Simulation summary

1. a-InGaZnO (In:Ga:Zn = 2:1:1), In atom (bonded to 5 O; 3.57 Å from the defect) at an O vacancy (charge 0; the missing O was bonded to 3 In and 1 Ga; nearest metals In at 1.8 Å, Ga at 1.9 Å, In at 2.6 Å, In at 3.4 Å and In at 3.6 Å): r2SCAN (remark: such values missed their lab check, which had only other elements; a learned potential made the glass; the sign means little, as η is near 1) ¹¹⁵In NQCC (C_Q) -178 MHz, electric-field-gradient (EFG) asymmetry η 0.96
2. a-InGaZnO (In:Ga:Zn = 2:2:1), In atom (bonded to 6 O and 1 H; to 6 O without the defect; 2.08 Å from the defect) at interstitial H (charge -1; as H on metal; nearest metals Zn at 1.9 Å, In at 1.9 Å, In at 2.1 Å, In at 3.2 Å and In at 3.3 Å): LAK on r2SCAN geometries (remark: such values missed their lab check, which had only other elements; a learned potential made the glass; usually not the lowest form at this charge; the sign means little, as η is near 1) ¹¹⁵In NQCC (C_Q) -126 MHz
3. a-InGaO (In:Ga = 2:1), In atom (bonded to 5 O; to 4 O without the defect; 3.53 Å from the defect) at interstitial H (charge -1; as H on metal; nearest metals Ga at 1.5 Å, Ga at 2.6 Å, Ga at 2.9 Å, In at 2.9 Å and In at 3.3 Å): HSE06 on r2SCAN geometries (remark: such values missed their lab check, which had only other elements; a learned potential made the glass; usually not the lowest form at this charge; includes a lasting rearrangement of the glass) ¹¹⁵In NQCC (C_Q) -286 MHz
4. low-density non-crystalline InGaZnO4 (mass density 5.24 g/cm³), In atom (bonded to 4 O at 2.02 to 2.15 Å), melt-quench model no. 7, without defects: r2SCAN (remark: such values missed their lab check, which had only other elements; a learned potential made the glass) ¹¹⁵In NQCC (C_Q) 214 MHz, electric-field-gradient (EFG) asymmetry η 0.14
5. amorphous In-Zn oxide (In:Zn = 1:2), In atom (bonded to 6 O at 2.11 to 2.36 Å), defect-free, quenched sample 1: LAK on r2SCAN geometries (remark: such values missed their lab check, which had only other elements; a learned potential made the glass) ¹¹⁵In NQCC (C_Q) 266 MHz
6. a-InGaZnO (In:Ga:Zn = 4:2:3), In atom (bonded to 5 O and 1 H; to 5 O without the defect; 2.03 Å from the defect) at interstitial H (charge -1; as H on metal; nearest metals In at 1.8 Å, In at 2.0 Å, Ga at 2.1 Å, In at 2.6 Å and In at 3.5 Å): LAK on r2SCAN geometries (remark: such values missed their lab check, which had only other elements; a learned potential made the glass; usually not the lowest form at this charge) ¹¹⁵In NQCC (C_Q) 140 MHz
7. amorphous In-Ga oxide (In:Ga = 3:1), In atom (bonded to 5 O and 1 H; to 6 O without the defect; 1.74 Å from the defect) at interstitial H (charge -1; as H on metal; nearest metals Ga at 1.7 Å, In at 1.7 Å, Ga at 2.6 Å, In at 2.9 Å and In at 3.4 Å): r2SCAN (remark: such values missed their lab check, which had only other elements; a learned potential made the glass; usually not the lowest form at this charge; includes a lasting rearrangement of the glass) ¹¹⁵In NQCC (C_Q) -244 MHz, electric-field-gradient (EFG) asymmetry η 0.81
8. a-InGaO (In:Ga = 1:2), In atom (bonded to 4 O and 1 H; to 6 O without the defect; 2.00 Å from the defect) at an O vacancy holding two H (charge 0; as two H on metals; the missing O was bonded to 1 In and 2 Ga; nearest metals Ga at 1.9 Å, In at 2.4 Å, In at 3.1 Å, Ga at 3.3 Å and Ga at 3.4 Å): HSE06 on r2SCAN geometries (remark: such values missed their lab check, which had only other elements; a learned potential made the glass; includes a lasting rearrangement of the glass) ¹¹⁵In NQCC (C_Q) -333 MHz
9. a-InGaZnO (In:Ga:Zn = 1:1:2), In atom (bonded to 6 O at 2.10 to 2.28 Å), melt-quench model no. 3, without defects: HSE06 on r2SCAN geometries (remark: such values missed their lab check, which had only other elements; a learned potential made the glass) ¹¹⁵In NQCC (C_Q) -135 MHz
10. a-InZnO (In:Zn = 5:1), In atom (bonded to 5 O; 3.80 Å from the defect) at an O vacancy holding two H (charge +2; as one H on metal and a hydroxyl; the missing O was bonded to 4 In and 1 Zn; nearest metals Zn at 2.0 Å, In at 2.3 Å, In at 2.6 Å, In at 2.7 Å and In at 2.8 Å): LAK on r2SCAN geometries (remark: such values missed their lab check, which had only other elements; a learned potential made the glass) ¹¹⁵In NQCC (C_Q) -272 MHz
11. amorphous In-Ga oxide (In:Ga = 1:5), In atom (bonded to 5 O; 3.37 Å from the defect) at an O vacancy holding one H (charge -1; as H on metal; the missing O was bonded to 3 Ga; nearest metals Ga at 2.1 Å, Ga at 2.2 Å, Ga at 2.3 Å, Ga at 3.1 Å and Ga at 3.7 Å): HSE06 on r2SCAN geometries (remark: such values missed their lab check, which had only other elements; a learned potential made the glass; metals trap two of the electrons, and in HSE06 such forms are almost never as stable as charge +1; includes a lasting rearrangement of the glass; the sign means little, as η is near 1) ¹¹⁵In NQCC (C_Q) 215 MHz
12. a-InZnO (In:Zn = 2:1), In atom (bonded to 4 O; to 5 O without the defect; 2.55 Å from the defect) at an O vacancy holding one H (charge +1; as H on metal; the missing O was bonded to 2 In and 2 Zn; nearest metals In at 2.1 Å, Zn at 2.2 Å, Zn at 2.6 Å, In at 2.6 Å and Zn at 3.3 Å): r2SCAN (remark: such values missed their lab check, which had only other elements; a learned potential made the glass) ¹¹⁵In NQCC (C_Q) 337 MHz, electric-field-gradient (EFG) asymmetry η 0.33
13. a-InGaZnO (In:Ga:Zn = 5:1:6), In atom (with a share of the trapped electrons; neighbours O at 2.06, 2.13, 2.25 and 2.27 Å; nearest metal Zn at 3.18 Å; 1.96 Å from the defect) at an O vacancy holding one H (charge -1; as H on metal; the missing O was bonded to 1 In, 1 Ga and 1 Zn; nearest metals In at 1.7 Å, In at 2.0 Å, In at 2.3 Å, Zn at 2.3 Å and Zn at 3.7 Å): LAK on r2SCAN geometries (remark: such values missed their lab check, which had only other elements; a learned potential made the glass; the structure isn't a minimum in HSE06; metals trap two of the electrons, and in HSE06 such forms are almost never as stable as charge +1) ¹¹⁵In NQCC (C_Q) 249 MHz, electric-field-gradient (EFG) asymmetry η 0.61
14. amorphous In-Ga-Zn oxide (In:Ga:Zn = 10:1:1), In atom (bonded to 5 O; 2.75 Å from the defect) at an O vacancy holding two H (charge +2; as one H on metal and a hydroxyl; the missing O was bonded to 3 In; nearest metals In at 1.8 Å, In at 2.3 Å, In at 2.3 Å, In at 3.2 Å and In at 3.6 Å): LAK on r2SCAN geometries (remark: such values missed their lab check, which had only other elements; a learned potential made the glass) ¹¹⁵In NQCC (C_Q) 109 MHz
15. amorphous In-Ga-Zn oxide (In:Ga:Zn = 2:3:1), In atom (bonded to 5 O; 3.34 Å from the defect) at an O vacancy holding one H (charge +1; as H on metal; the missing O was bonded to 2 In and 1 Ga; nearest metals Ga at 1.7 Å, In at 2.1 Å, In at 3.3 Å, In at 3.5 Å and Ga at 3.6 Å): r2SCAN (remark: such values missed their lab check, which had only other elements; a learned potential made the glass) ¹¹⁵In NQCC (C_Q) 346 MHz, electric-field-gradient (EFG) asymmetry η 0.46
16. a-InGaZnO (In:Ga:Zn = 5:1:3), In atom (bonded to 6 O; 3.24 Å from the defect) at an O vacancy holding one H (charge +1; as H on metal; the missing O was bonded to 3 In and 1 Ga; nearest metals Ga at 1.8 Å, In at 2.2 Å, In at 2.3 Å, In at 2.3 Å and In at 3.4 Å): LAK on r2SCAN geometries (remark: such values missed their lab check, which had only other elements; a learned potential made the glass) ¹¹⁵In NQCC (C_Q) 250 MHz
17. a-InGaZnO (In:Ga:Zn = 3:1:2), In atom (bonded to 4 O; to 5 O without the defect; 3.61 Å from the defect) at interstitial H (charge -1; as a hydroxyl; nearest metals Zn at 2.5 Å, Ga at 2.9 Å, In at 2.9 Å, Ga at 2.9 Å and In at 3.0 Å): r2SCAN (remark: such values missed their lab check, which had only other elements; a learned potential made the glass; it may ionize in a larger cell; metals trap two of the electrons, and in HSE06 such forms are almost never as stable as charge +1; the sign means little, as η is near 1) ¹¹⁵In NQCC (C_Q) -301 MHz, electric-field-gradient (EFG) asymmetry η 0.96
18. amorphous In2O3, In atom (bonded to 5 O; to 6 O without the defect; 2.10 Å from the defect) at an O vacancy (charge +2; the missing O was bonded to 4 In; nearest metals In at 2.1 Å, In at 2.2 Å, In at 2.9 Å, In at 3.0 Å and In at 3.9 Å): HSE06 on r2SCAN geometries (remark: such values missed their lab check, which had only other elements; a learned potential made the glass) ¹¹⁵In NQCC (C_Q) 236 MHz
19. a-InGaZnO (In:Ga:Zn = 2:1:2), In atom (bonded to 5 O at 2.08 to 2.17 Å), melt-quench model no. 2, without defects: LAK on r2SCAN geometries (remark: such values missed their lab check, which had only other elements; a learned potential made the glass) ¹¹⁵In NQCC (C_Q) 183 MHz
20. amorphous In-Ga-Zn oxide (In:Ga:Zn = 4:1:1), In atom (bonded to 6 O at 2.14 to 2.30 Å) (the lower in coupling of 2 such), defect-free, quenched sample 4: r2SCAN with semicore states (remark: such values missed their lab check, which had only other elements; a learned potential made the glass; the sign means little, as η is near 1) ¹¹⁵In NQCC (C_Q) -105 MHz
21. a-InGaZnO (In:Ga:Zn = 1:3:6), In atom (bonded to 6 O; 3.57 Å from the defect) at interstitial H (charge -1; as H on metal; nearest metals Ga at 1.6 Å, Zn at 2.0 Å, Zn at 2.1 Å, Zn at 3.2 Å and Zn at 3.3 Å): LAK on r2SCAN geometries (remark: such values missed their lab check, which had only other elements; a learned potential made the glass; usually not the lowest form at this charge) ¹¹⁵In NQCC (C_Q) 320 MHz